DFT results

At the PBEsol level, PdAuAgIn2 in P3m1 (remark: without LO-TO splitting) shows a highest-frequency Γ mode without LO–TO splitting of 177 cm⁻¹.
At the HSE12s+SOC level, RhPt4Al5 in P4/m, no. 83 shows a calculated energy band gap of 0.00 eV.
At the PBEsol level, Rb2NbSeCl5 in I4mm, no. 107 (at 6 GPa) (remark: doubtful) shows a static dielectric constant κ of 8.5.
At the rev-vdW-DF2 level, Zr2Ni2Sn in Cmmm (+1.5% biaxial strain in the (010) plane) shows a mean density of states in a window of roughly ±0.2 eV centred on EF of 0.686 states/eV per atom, an energy difference ΔE with respect to the unstrained lattice of 5.350 meV atom⁻¹ and a half-trace of the in-plane stress tensor (compression negative) of 3.169 GPa.
According to rev-vdW-DF2, ScNiSn in F-43m, no. 216 has a compression modulus of 100 GPa.
According to HSE06+D3(BJ), ZrS2 in R-3m, no. 166 (-0.5% biaxial strain in the (0001) plane) has a mean atomic volume of 21.4 Å3/atom.
According to PBEsol, Al5As4Sb in I-4, no. 82 has a compression modulus of 68 GPa.
According to HISS+SOC, OsOCl2 in Immm has a mean density of states in a window of roughly ±0.2 eV centred on EF of 0.177 states/eV per atom and an average vF of 10.05 10⁵ m/s.